Calculated properties

At the HISS level, the La3RuSn(010) surface [P21/m, #11] (3.6 Å thick film) shows a DOS within ~0.2 eV of E_F of 1.060 states/eV per atom.